r2SCAN+rVV10 predicts that a surface Si atom (bonded to O and 2 C, and to O of the adsorbate; 1.4 Å below the adsorbate-free surface's top heavy atom) beside reacted benzaldehyde (turned into C8H9O (with CH3 from the slab, on Si)) on silylated SiO<sub>2</sub> (α-cristobalite, (101) face) with 2.4 –OSi(CH₃)₃ and 2.4 residual OH per nm² (coverage 0.61 per nm²) (remark: one of several forms of this termination; other products may be lower) has a bond length Si-O of 1.65 Å, a bond length Si-C of 1.86 Å and a bond length Si-O (to the adsorbate) of 1.64 Å.